{"formula": "glassy Si2N2O", "case": "reaction Si-N + H2 → Si-H + H-N of one molecule with one Si-N bond, one representative 1.69 Å bond, attacked Si coordinated by 1 O and 3 N, leaving N by 3 Si at 90° and 156° to that bond", "xc": "rev-vdW-DF2 on r2SCAN+rVV10 geometries", "remark": "barely checked against measurements; a learned potential made the glass; probably about 0.2 eV too low, to judge by coupled cluster on molecules; the attacked bond doesn't fully break", "TS energy (relative to the isolated molecule and bare glass) [eV]": 2.72, "ΔE‡ relative to the molecule's lowest minimum beside the bond [eV]": 2.38}
{"formula": "ZnO", "sg": "P63mc", "case": "wurtzite structure, in shear on (10-11) along [-12-10], other stresses relaxed", "xc": "RPBE", "Cauchy shear stress at 21% shear strain [GPa]": 7.35, "Cauchy shear stress at 24.5% shear strain [GPa]": 8.14, "Cauchy shear stress at 28% shear strain [GPa]": 8.56, "Cauchy shear stress at 31.5% shear strain [GPa]": 8.31}
{"formula": "gaseous SiMe(OSiH3)", "case": "name: methyl(siloxo)silicon", "xc": "ωB97M-V//ωB97X-D3(BJ)", "remark": "not checked against measurements", "first vertical ionization energy [eV]": 8.44, "AIE [eV]": 7.92, "vertical electron affinity EA_v [eV]": 0.03, "AEA [eV]": 0.26, "VDE (anion) [eV]": 0.52}
{"formula": "bare GaN(10-10)", "case": "Mo atom (in Cl2MoO2; bonded to 2 O and 2 Cl, and to N of the surface) of reacted MoO2Cl2 (split into ClMoO2 (on Ga and N) and Cl (on Ga)), coverage 1.01 per nm²", "xc": "r2SCAN on r2SCAN+rVV10 geometries", "remark": "other products may be lower; less sure, as electrons probably drifted into a level that the hole pulls down", "Bader charge on core-ionised Mo, counting the hole's positive charge [e]": 2.09, "number of electrons gained by the adsorbate on core-hole formation from Bader analysis, which overestimates the charge transfer": 0.72}
{"formula": "amorphous mixed oxide of indium, gallium and zinc in the atomic proportions 1:1:2", "case": "O atom (bonded to 2 In and 2 Zn; 3.53 Å from the defect) at an O vacancy holding one H (charge +1; as H on metal; the missing O was bonded to 2 In and 2 Zn; nearest metals Zn at 1.8 Å, In at 2.1 Å, In at 2.3 Å, Zn at 2.5 Å and In at 3.1 Å)", "xc": "LAK on r2SCAN geometries", "remark": "such values missed their lab check; a learned potential made the glass", "NQCC C_Q for ¹⁷O [MHz]": -3.31}
{"formula": "dipolar dissociation (DD) channel e⁻ + SiH2ClBr → H⁻ + [SiHClBr]⁺ + e⁻ (gas phase)", "xc": "CCSD(T)//ωB97X-D3(BJ)", "remark": "not checked against measurements", "thermodynamic threshold energy at 0 K [eV]": 10.84}
{"formula": "(0001) surface of β-Si3N4 with NH2 and NH coverages of 6.0 and 6.0 nm⁻²", "case": "C atom (in C2H7AlN; bonded to 2 H, C and Al) of the adsorbed product of the step N-AlEt2* + NH3 → N-AlEt(NH2)* + C2H6 (earlier: AlEt3 monomer binds at N-H and loses Et as C2H6), θ = 0.67 nm⁻²", "xc": "HSE06 ΔSCF on r2SCAN+rVV10 geometries", "remark": "not checked against measurements; the product may have lower forms", "ΔBE(C 1s) vs. C bonded to 2 H, C and Al in AlEt3(g) [eV]": -1.94}
{"formula": "amorphous In-Ga oxide (In:Ga = 2:1)", "case": "O atom (bonded to 1 In and 2 Ga; 2.83 Å from the defect) at interstitial H (charge +1; as a hydroxyl; nearest metals In at 2.6 Å, In at 2.6 Å, In at 2.9 Å, In at 3.2 Å and Ga at 3.4 Å)", "xc": "LAK on r2SCAN geometries", "remark": "such values missed their lab check; a learned potential made the glass", "NQCC C_Q for ¹⁷O [MHz]": 5.52}
{"formula": "rock salt GaN with Mg on 16.7% of the cation sites and Zr on 16.7% of the cation sites", "case": "stress-free, one quasi-random Ga32Mg8Zr8N48 cell", "xc": "r2SCAN+rVV10", "remark": "this method missed its lab check", "ΔE relative to wurtzite [meV per formula unit]": 403.2}
{"formula": "aqueous [Cr(NH3)4(OH)(H2O)]²⁺", "case": "octahedral, quartet", "xc": "ωB97M-V/SMD//B3LYP-D4 with no outer waters", "Cr charge in Knizia's intrinsic atomic orbital scheme [e]": 1.48, "IAO group charge q(NH₃), mean per ammine ligand [e]": 0.24, "intrinsic atomic orbital (IAO) charge of the aqua ligand [e]": 0.17, "IAO charge on the hydroxide ligand [e]": -0.59, "net atomic charge of the most positive H from IAO population analysis [e]": 0.441, "unpaired spin population on the Cr atom": 3.00}
{"formula": "surface dissociation step AlHCl* + * → AlCl* + H* on Al/Ir-terminated IrAl(110)", "xc": "rev-vdW-DF2", "remark": "this method puts whole depositions too far uphill; a bond is so stretched that an adsorbate may be little more than its pieces", "energy of reaction with all species adsorbed separately [eV]": -0.14}
{"formula": "an isolated pair of neutral Si and I atoms", "case": "lowest electronic state found, relative to the separate atoms", "xc": "scalar-relativistic Hartree-Fock", "remark": "not checked against measurements", "pair potential V(r) at r = 0.25 Å [eV]": 7887.1, "pair potential V(r) at r = 0.3 Å [eV]": 5269.8, "pair potential V(r) at r = 0.35 Å [eV]": 3641.8, "pair potential V(r) at r = 0.4 Å [eV]": 2568.8, "pair potential V(r) at r = 0.45 Å [eV]": 1864.3, "pair potential V(r) at r = 0.5 Å [eV]": 1392.3}
{"formula": "cyclo[C(CH3)(SiH3)CHCHCHCH] adsorbed on Sc/Si-terminated ScSi(010) (axes c < a < b)", "xc": "rev-vdW-DF2", "remark": "the program warned about an electronic state", "ΔE_ZPE upon adsorption [eV]": -0.06, "sum of net atomic Bader charges over the adsorbate [e]": -1.18, "ΔΦ upon adsorption (1 adsorbate per 1.16 nm²) [eV]": 0.36, "highest harmonic vibrational frequency of the adsorbate [1/cm]": 3108}
{"formula": "SiH2 on 2×1-reconstructed Si0.5Ge0.5(100) with both atoms of each dimer capped by one H", "case": "coverage 0.82 per nm², reacted: its Si on 1 Ge and 1 Si, inserted into a surface bond, and in the surface 1 Ge-Si bond opened", "xc": "ωB97M-V//r2SCAN+rVV10", "remark": "not checked against measurements; one random arrangement of the alloy", "reactive adsorption energy relative to the gas-phase molecule (negative = exothermic) [eV]": -2.97}
{"formula": "isolated system of one neutral potassium atom and one neutral yttrium atom", "case": "lowest-energy state found, with respect to the isolated atoms", "xc": "scalar-relativistic r2SCAN", "remark": "not checked against measurements", "pair potential V(r) at r = 0.25 Å [eV]": 8046.0, "pair potential V(r) at r = 0.3 Å [eV]": 5285.2, "pair potential V(r) at r = 0.35 Å [eV]": 3686.3, "pair potential V(r) at r = 0.4 Å [eV]": 2598.6, "pair potential V(r) at r = 0.45 Å [eV]": 1843.3, "pair potential V(r) at r = 0.5 Å [eV]": 1348.5}
{"formula": "single yttrium atom on free-standing graphene with a divacancy whose 4 rim carbons each carry one H", "case": "adatom at its binding site", "xc": "r2SCAN+rVV10", "remark": "this method missed its lab check", "out-of-plane distance from the centre plane of the sheet [Å]": 1.32}